DFT results

GLLB-SC gives Ti<sub>2</sub>N<sub>2</sub>O (space group Cmc2<sub>1</sub>, no. 36) (+0.75% biaxial strain in the (010) plane) (remark: doubtful: the k-points may have missed a band edge, or a crossing of bands) a m<sub>e</sub>* of 1.08 m0.

LDA gives ordered TiSi<sub>0.75</sub>Ge<sub>0.25</sub> (space group P2/m, no. 10) (+1.5% uniaxial strain along [100]) a D(E) averaged from about 0.2 eV below to about 0.2 eV above E<sub>F</sub> of 0.550 states/eV per atom.

PET-MAD-S 1.6 (machine-learned potential) predicts that PtPdTe2Se2 (space group P3m1) (+1% uniaxial strain along [11-20]) has an energy relative to the unstrained structure of 0.650 meV per atom and a uniaxial normal stress (compression negative) of 0.899 GPa.

MACE-MPA-0+D3(BJ) (machine-learned potential) gives ordered Sn<sub>0.5</sub>Si<sub>0.5</sub>O<sub>2</sub> (space group C2, no. 5) (-2.4% biaxial strain in the (010) plane) an energy relative to the unstrained structure of 3.818 meV per atom and an average of the two in-plane principal stresses (tension taken as positive) of -1.376 GPa.

PBEsol predicts that ordered CuAlSe<sub>1.5</sub>Te<sub>0.5</sub> (space group C2, no. 5) (+1.6% uniaxial strain along [100]) has a computed bandgap energy of 0.89 eV.

LDA predicts that ordered Ge<sub>0.25</sub>Si<sub>0.75</sub>O<sub>2</sub> (space group C2/m, no. 12) has a lattice parameter a of 8.420 angstrom, a lattice constant b of 5.451 angstrom, a c lattice constant of 4.221 angstrom, a theoretical density of 4.883 g/cm³, a mean nearest-neighbour distance of 1.771 angstrom and a conventional-cell β of 90.41 degrees.

LDA predicts that CuInNCl (space group R3m) (remark: doubtful) has a D(E) averaged from about 0.2 eV below to about 0.2 eV above E<sub>F</sub> of 0.107 states/eV per atom.

rev-vdW-DF2 gives GeSb2Se4 (space group R3m) a computed bandgap energy of 0.28 eV.